- bilayer of FeTe: r²SCAN+rVV10 kn 39.7 GPa/nm, interlayer sliding stiffness 27.6 GPa/nm, interlayer gap d_gap (nucleus to nucleus) 3.180 Å
- hexagonal ScB₂ (0001) with a TiSi₂ (001) [Fddd] overlayer: r²SCAN+rVV10 work of separation (WoS) 4.55 J/m2, shortest interatomic distance across the interface 2.11 Å, contact potential -2.07 eV
- amorphous Er0.6Sc0.4O1.5 on InAlAs2: r²SCAN with hybrid band edges (remark: a learned potential made the glass; this method failed its lab check; 4f levels left out) band offset CBM(Er₀.₆Sc₀.₄O₁.₅) − CBM(InAlAs₂) 1.791 eV, band offset VBM(InAlAs₂) − VBM(Er₀.₆Sc₀.₄O₁.₅) 2.616 eV
- R32 Ni3Se2(10-11) on P6/mmm NdGa2(10-12): r²SCAN+rVV10 work of separation (WoS) 2.63 J/m2, shortest interatomic distance across the interface 2.35 Å, contact potential 1.85 eV
- GaSb/In₀.₆₂₅Ga₀.₃₇₅As heterostructure, pseudomorphic on GaSb(001): HSE06 + spin-orbit coupling band offset CBM(In₀.₆₂₅Ga₀.₃₇₅As) − CBM(GaSb) -0.842 eV, band offset VBM(GaSb) − VBM(In₀.₆₂₅Ga₀.₃₇₅As) 0.421 eV, theoretical Eg(GaSb) 0.589 eV, theoretical Eg(In₀.₆₂₅Ga₀.₃₇₅As) 0.168 eV
- rhombohedral FeBO₃ (0001)/trigonal SrMg₂Bi₂ (0001) stack: r²SCAN+rVV10 with HSE06 band edges band offset VBM(FeBO₃) − VBM(SrMg₂Bi₂) -2.95 eV, band offset CBM(FeBO₃) − CBM(SrMg₂Bi₂) 0.22 eV
- Zn₀.₆₂₅Cd₀.₃₇₅Se/AlAs heterostructure, pseudomorphic on Hg₀.₃₇₅Mg₀.₆₂₅S(110): HSE06 + spin-orbit coupling band offset VBM(Zn₀.₆₂₅Cd₀.₃₇₅Se) − VBM(AlAs) -0.454 eV, theoretical Eg(Zn₀.₆₂₅Cd₀.₃₇₅Se) 1.849 eV, theoretical Eg(AlAs) 1.934 eV
- amorphous Ti1O1.45N0.36 on monolayer MoSe2: dielectric-dependent PBE0 (remark: a learned potential made the glass; this method failed its lab check) theoretical gate dielectric bandgap 3.437 eV
- crystalline Pd electrode on ZrO₂, interfacial oxygen 2 nm⁻²: DFT (r2SCAN) (remark: a learned potential made the glass) work function Φ of the detached electrode 5.946 eV, unrelaxed work of separation 1.958 J/m2
- In₀.₀₆₂₅Ga₀.₉₃₇₅N/Al₀.₅Ga₀.₅N heterostructure, pseudomorphic on GaN(0001): HSE06 + spin-orbit coupling band offset CBM(Al₀.₅Ga₀.₅N) − CBM(In₀.₀₆₂₅Ga₀.₉₃₇₅N) 0.749 eV, theoretical Eg(In₀.₀₆₂₅Ga₀.₉₃₇₅N) 2.962 eV, theoretical Eg(Al₀.₅Ga₀.₅N) 4.121 eV
- δ-Ni₂Si (100)/monoclinic HfZrO₄ (001) [ferroelectric hafnia (100)]: r²SCAN+rVV10 with HSE06 band edges (remark: this method failed a lab check: a barrier's change between two metals on one substrate) n-SBH 1.90 eV, p-SBH 3.82 eV
- α-Li₃N (101̄0)/cubic TiPtGe (100) stack: r²SCAN+rVV10 with HSE06 band edges band offset VBM(Li₃N) − VBM(TiPtGe) -1.29 eV, band offset CBM(Li₃N) − CBM(TiPtGe) -0.78 eV
- Ca (111) deposited on LaScO₃ (001): r²SCAN+rVV10 interfacial spacing d 1.53 Å
- Ir (001) deposited on brookite-structured TiO₂ (001): r²SCAN+rVV10 with HSE06 band edges n-SBH 0.84 eV
- orthorhombic AlInN₂ (010) [wurtzite (10-10)] with a hexagonal VB₂ (101̄1) overlayer: r²SCAN+rVV10 (remark: this method failed a lab check: work of separation) work of separation (WoS) 2.25 J/m2
- monoclinic Al₂O₃ (100)/cubic CdS (100) stack: r²SCAN+rVV10 with HSE06 band edges band offset VBM(Al₂O₃) − VBM(CdS) -1.86 eV, band offset CBM(Al₂O₃) − CBM(CdS) 2.67 eV
- perovskite LaLuO₃ (100) with a tetragonal AlGaAs₂ (112) [zincblende (110)] overlayer: r²SCAN+rVV10 work of separation (WoS) 1.74 J/m2, shortest interatomic distance across the interface 1.77 Å, dipole potential step across the interface 1.64 eV
- I4/mmm TaNi2(001) on P42/mnm GeO2(100): r²SCAN+rVV10 (remark: this method failed a lab check: work of separation) work of separation (WoS) 1.52 J/m2
- tetragonal PrOCl (001)/half-Heusler VFeSb (100) stack: r²SCAN+rVV10 with HSE06 band edges (remark: 4f levels left out) band offset VBM(PrOCl) − VBM(VFeSb) -3.54 eV, band offset CBM(PrOCl) − CBM(VFeSb) 0.91 eV
- trigonal Ag₂F (011̄1)/rhombohedral RbNdS₂ (101̄4): r²SCAN+rVV10 with HSE06 band edges (remark: this method failed a lab check: a barrier's change between two metals on one substrate; 4f levels left out) n-SBH 1.48 eV, p-SBH 1.59 eV
- cubic AlAs (110)/hexagonal Si₃N₄ (101̄0) stack: r²SCAN+rVV10 with HSE06 band edges band offset VBM(AlAs) − VBM(Si₃N₄) 0.65 eV, band offset CBM(AlAs) − CBM(Si₃N₄) -3.16 eV
- N substituting for As at the In₀.₂₅Ga₀.₇₅As/GaAs(001) heterointerface, sheet concentration of 1.56×10¹⁴ atoms/cm²: DFT (r2SCAN) relative energy (As site in bulk-like GaAs vs. main interface site) 0.17 eV, energy on the As site in the eighth atomic layer of GaAs relative to the main interface site 0.17 eV, relative energy for As-site substitution in the fourth GaAs atomic layer (main interface site = 0) 0.17 eV, E(As site, 2nd GaAs atomic layer) − E(main interface site) 0.17 eV, energy with respect to the main interfacial site when replacing arsenic in the first atomic layer of In₀.₂₅Ga₀.₇₅As 0.00 eV, relative energy (As site in bulk-like In₀.₂₅Ga₀.₇₅As vs. main interface site) 0.00 eV
- amorphous Sr0.6Hf0.4O1.4 on SiGe: dielectric-dependent PBE0 (remark: a learned potential made the glass; this method failed its lab check) theoretical gate dielectric bandgap 5.570 eV
- YGa on AlGaN2(000-1): DFT (r2SCAN) γ_int 0.74 J/m2